* BaSrBi2Cu2S6 (Amm2): HSE06 (remark: doubtful: it includes the strain energy of another functional's geometry) mixing enthalpy with respect to Cmcm BaBiCuS3 and Cmcm SrBiCuS3 2.089 meV per atom